crystal  case  functional  magnetic moment per atom [μB per atom]
ordered HfVS1.5Se2.5  freestanding sheet  PBEsol  0.16